Calculated properties

formula	space group	functional	formation energy from the elements [eV per atom]
Y3SbO6	R-3	HSEsol	-3.04